Simulation summary

amorphous In-Ga-Zn oxide (In:Ga:Zn = 2:1:1), In atom (bonded to 5 O at 2.02 to 2.22 Å), defect-free, quenched sample 6 by LAK on r²SCAN geometries (remark: such values missed their lab check, which had only other elements; a learned potential made the glass) -> ¹¹⁵In nuclear quadrupole coupling constant (C_Q) 310 MHz
GaH₂(NH₃) + H⁻ channel of DEA to gaseous GaH₃(NH₃) by B2GP-PLYP-D3(BJ)//ωB97X-D3(BJ) (remark: not checked against measurements) -> thermodynamic threshold (T = 0 K) 2.98 eV
P21/c HfO₂, epitaxially strained to the (011) plane of the polar phase at +3% biaxial strain, in its own lowest-energy orientation by r²SCAN+rVV10 -> monoclinic angle 95.1 deg, V per cation 33.07 Å^3, average in-plane normal stress, (σ1 + σ2)/2, tension positive -0.5 GPa
a-Ga₂O₃, Ga atom (bonded to 5 O at 1.85 to 2.03 Å), quenched sample no. 3, free of defects by r²SCAN with semicore states (remark: such values missed their lab check; a learned potential made the glass) -> ⁷¹Ga quadrupolar coupling constant C_Q -21.2 MHz
gas-phase ion-pair formation e⁻ + HfCp(NMe2) → HfCp⁺ + NMe2⁻ + e⁻ by r²SCAN-D4//ωB97X-D3(BJ) (remark: not checked against measurements; a ground state's spin is unsure) -> thermodynamic threshold (T = 0 K) 9.26 eV
trigonal Cu₂Al₃ (space group No. 164), aluminum vacancy defect (VAl), Wyckoff multiplicity 1, site symmetry -3m. by r²SCAN + dilute-defect thermodynamics (remark: this method missed its lab check on diffusion in compounds) -> effective formation energy at 300 °C in the stoichiometric crystal 0.48 eV, effective formation energy at 300 °C with 0.2 at.% excess Al 0.58 eV, effective formation energy at 300 °C with 0.2 at.% excess Cu 0.42 eV
the first transition state in the aqueous cleavage of the Si-O bond of Si(OSiH3)F2-OSiH3 (a cluster model of SiO2) by HF with HCl, 3 further explicit waters, etchant at 1 mol/L, its parts already together, associative path; at this point: Si-F forms and H transfer by ωB97M-V/SMD//B3LYP-D4 -> Wiberg bond order between the central Si and the leaving O 0.75, IAO net charge q(Si) of the central atom 2.01 e, IAO charge on the leaving O -1.01 e, Wiberg index for the partially formed Si-F bond 0.21
the transition state of the gas-phase ligand exchange MoO2Cl2 + Zn(C2H5)2 → MoO2(C2H5)Cl + Zn(C2H5)Cl, singlet path by ωB97X-D3(BJ) -> Zn-Cl distance (forming bond) 2.96 Å, BO_Mayer(Zn–Cl) of the forming bond 0.06